Computed values

Compound & Space group & Case & Method & Remark & Result \\
\hline
Co$_{9}$AlGa$_{2}$ & Immm, no. 71 & - & r2SCAN & - & volume per atom 11.4 Å³/atom \\
RbSnScF6 & P1 & - & PBEsol & - & volume per atom 17.6 Å³/atom \\
BaScAgTe$_{3}$ & Cmcm, no. 63 & - & r2SCAN+D3(BJ)-ATM & - & volume per atom 30.4 Å³/atom \\
Cd$_{2}$Hg$_{3}$Zn$_{3}$S$_{8}$ & P3m1, no. 156 & - & r2SCAN & without LO-TO splitting & highest optical phonon frequency at Γ 337 cm^-1 \\
Pt8Co2ZnHg & I4/mmm & - & LDA & - & D(E) averaged from about 0.4 eV below to about 0.4 eV above E$_{F}$ 0.926 states/eV per atom; DOS spin polarization near E$_{F}$ -24.64 %; largest atomic spin magnetic moment 1.901 μB \\
ordered Mg$_{0.4}$Hg$_{0.6}$Te & I-4m2, no. 119 & - & PBEsol & - & stiffness matrix element C33 47.56 GPa; stiffness matrix element C44 17.51 GPa; Poisson's ratio ν$_{H}$ in the Hill approximation 0.353; longitudinal acoustic velocity (polycrystalline average) 2.992 km/s; v$_{t}$ (polycrystal) 1.427 km/s; Debye temperature from elastic wave velocities 147.5 K \\
SrGaN & P4/nmm, no. 129 & -2% uniaxial strain parallel to [100] & HSE06 & - & lowest zone-centre optic mode frequency (negative when imaginary) 58.62 cm^-1 \\
HfMnPtRh & F-43m & - & RPA@PBEsol & doubtful: it includes the strain energy of another functional's geometry & heat of formation -0.75 eV/atom \\
Sb$_{2}$SSe$_{2}$ & C2/m, no. 12 & - & rVV10 & - & volume per atom 27.1 Å³/atom \\
Ti3Mo2Rh & P4/mmm & - & rSCAN & - & D(E) averaged from about 0.2 eV below to about 0.2 eV above E$_{F}$ 0.944 states/eV per atom \\
V2MoCr & Fm-3m & +0.75% uniaxial strain along [110] & PBEsol & - & lowest zone-centre optic mode frequency (negative when imaginary) 241.6 cm^-1 \\
LaRuGa$_{5}$ & P4/mmm, no. 123 & - & PBEsol+DMFT & - & largest long-lived d-shell local moment in the paramagnetic state 0.075 μB; highest instantaneous on-site magnetic moment of the d electrons 1.446 μB; quasiparticle mass enhancement 1/Z 1.051 \\
HfSnS$_{4}$ & C2/c, no. 15 & - & r2SCAN+rVV10 & - & avg. NN distance at the Sn site (6 neighbors) 2.570 Å \\
HfSn$_{3}$S$_{5}$Se$_{3}$ & R3m, no. 160 & - & optB88-vdW & - & electron effective mass m* 0.43 mₑ \\
CdHOBr & P63mc & +4.5% biaxial strain in the (0001) plane, other dimensions held & HISS & - & calculated band-gap energy 3.47 eV \\
Sn$_{7}$Se$_{2}$Te$_{5}$ & C2/m, no. 12 & - & rVV10 & - & calculated band-gap energy 0.00 eV \\
Ta$_{2}$AlC & R-3m, no. 166 & - & r2SCAN & - & volume per atom 14.6 Å³/atom \\
Li$_{2}$BaCdSb$_{2}$ & C2/m, no. 12 & - & PET-OMAD-S+D3(BJ) (machine-learned potential) & - & volume per atom 23.6 Å³/atom \\
Ag2BePbS4 & #82 & - & TASK & doubtful & directionally averaged hole effective mass (harmonic mean) 0.857 mₑ \\
Ba$_{2}$MnTeO$_{6}$ & Fm-3m, no. 225 & +1.5% (001) biaxial strain & HSE06 & not the ground state & total magnetic moment per atom 0.50 μ_B/atom \\
SnSi$_{3}$GeO$_{9}$ & C2, no. 5 & - & HSE06 & - & heat of formation -2.34 eV/atom \\
SrBaAgBi & F-43m, no. 216 & - & r2SCAN & - & bulk elastic modulus 32 GPa \\
In$_{2}$B$_{2}$AsP$_{3}$ & Pm, no. 6 & - & r2SCAN-L & - & heat of formation -0.02 eV/atom \\
Y4Si3Ge & Cm & - & HSE06 & - & lowest zone-centre optic mode frequency (negative when imaginary) 112.9 cm^-1 \\